Calculated properties

DFT-r2SCAN gives Ga4Al2As3Bi3 (P3m1, no. 156) (in the unit cell of Ga4Al2As3Sb3) a modulus of rigidity (Hill average) of 33.99 GPa, a Young's modulus E in the Hill approximation of 87.34 GPa, a C11 of 119.6 GPa, a C12 of 44.06 GPa, a C13 of 37.43 GPa and a C33 of 131.8 GPa.
SevenNet-l3i5 (machine-learned potential) gives Mg5HgSe3Te3 (P3m1) a modulus of rigidity (Hill average) of 13.67 GPa, a Young's modulus E in the Hill approximation of 36.46 GPa, a C11 of 56.72 GPa, a C12 of 30.56 GPa, a C13 of 23.73 GPa and a C33 of 59.09 GPa.